Q: What does ωB97X-D3(BJ) give for the vapor-phase conversion of MoF5 and Si2H6 into MoHF4 and SiH3SiH2F by exchange of ligands?
A: The R_Mo–F (reacting bond in reactant 1) is 1.81 Å, the Mayer's bond order for the reacting molybdenum-fluorine bond in the first-listed reactant is 0.96, the Mo Hirshfeld charge (first reactant) is 1.08 e, the Si–H interatomic distance for the bond undergoing reaction in the second reactant is 1.49 Å, the Mayer's bond order for the reacting silicon-hydrogen bond in the second-listed reactant is 0.95 and the q_Hirshfeld(Si) at the reaction site in reactant 2 is 0.2 e.

Task: estimate the r²SCAN result for an O atom (bonded to 4 Zn; to 3 Zn without the defect; 3.21 Å from the defect) at interstitial H (charge -1; as a hydroxyl; nearest metals In at 2.5 Å, Zn at 2.7 Å, Zn at 2.7 Å, Zn at 2.7 Å and Zn at 2.7 Å) in amorphous oxide with a metal composition of In:Ga:Zn = 1:1:4 (remark: such values missed their lab check; a learned potential made the glass; metals trap two of the electrons, and in HSE06 such forms are almost never as stable as charge +1; includes a lasting rearrangement of the glass).
Answer: ¹⁷O quadrupolar coupling constant C_Q 2.43 MHz and EFG asymmetry parameter η 0.55

Q: What does HSE06 on r2SCAN geometries give for an O atom (neighbours Ga at 1.86 Å (which has 4 O), Ga at 1.88 Å (3 O), Zn at 1.97 Å (4 O); 2.87 Å from the defect) at an O vacancy (charge +1; the missing O was bonded to 2 Ga and 1 Zn; nearest metals Ga at 1.7 Å, Zn at 2.9 Å, Ga at 3.0 Å, Ga at 3.1 Å and Ga at 3.3 Å) in amorphous oxide with a metal composition of In:Ga:Zn = 1:3:2 (remark: not checked against measurements; a learned potential made the glass; this form is never the stable one in HSE06)?
A: The isotropic component of the ¹⁷O hyperfine tensor is -82.0 MHz, the ¹⁷O hyperfine tensor eigenvalue closest to zero is -71.0 MHz, the principal ¹⁷O HFCC (middle in magnitude) is -72.0 MHz and the largest-magnitude ¹⁷O A-tensor principal component is -104 MHz.

Task: estimate the RPBE//rev-vdW-DF2 result for SiCH3* → CH3* + Si* on Mo(110) precovered with 12.5 C/nm² (1.12 nm² cell) (remark: not checked against measurements; the surface itself rearranges; the layer rearranges into a lower form than its reference; an adsorbed state may be short-lived; the layer has a lower arrangement that the search missed; may include a further rebuilding of the surface).
Answer: ΔE_rxn (species adsorbed separately) -0.48 eV

Task: estimate the harmonic transition-state theory on optB88-vdW//rev-vdW-DF2 result for the reaction Ru(Me-amd)* → Ru(CH3NC(CH3)NCH2)* + H* on Ru(10-11) (Me-amd: N,N'-dimethylacetamidinate) (remark: the same calculation in rev-vdW-DF2 missed its lab check on barriers).
Answer: log10 of the rate constant of the forward reaction in s⁻¹ at 200 °C 8.2, log10 of the rate constant of the forward reaction in s⁻¹ at 300 °C 9.2, log10 of the rate constant of the forward reaction in s⁻¹ at 400 °C 9.9 and lg(k_rev/s⁻¹) at 300 °C, site-normalised, unit coverages 4.8

Q: What does RPBE//rev-vdW-DF2 give for SiCl4 adsorbed on Si-terminated tetragonal MoSi2(112) precovered with 3.2 CH per nm² (1.24 nm² cell) (remark: the same calculation in rev-vdW-DF2 missed its lab check on clean surfaces)?
A: The adsorption energy, with more negative values meaning stronger binding is 0.24 eV and the adsorption energy relative to that on the clean surface (positive = destabilized) is 0.02 eV.

Task: estimate the LDA result for In-doped wurtzite AlN with In on 50% of cation sites (stress-free, one quasi-random Al24In24N48 cell, uniform polarization reversal through the layered hexagonal structure) (remark: not checked against measurements).
Answer: polarisation switching barrier 322.7 meV per formula unit, end-point energy difference of the switching path (final minus initial) at fixed dopant arrangement 1.0 meV per formula unit and spontaneous polarization P_s (half the switched charge along c) 122.5 μC/cm2

Q: What does LAK on r2SCAN geometries give for a Zn atom (bonded to 4 O; 2.50 Å from the defect) at interstitial H (charge -1; as a hydroxyl; nearest metals Ga at 2.4 Å, Zn at 2.5 Å, Zn at 2.5 Å, Zn at 2.6 Å and Zn at 3.0 Å) in amorphous Ga-Zn-O with Ga:Zn = 1:2 (remark: such values missed their lab check; a learned potential made the glass; it may ionize in a larger cell; metals trap two of the electrons, and in HSE06 such forms are almost never as stable as charge +1)?
A: The nuclear quadrupole coupling constant C_Q of ⁶⁷Zn is 20.2 MHz.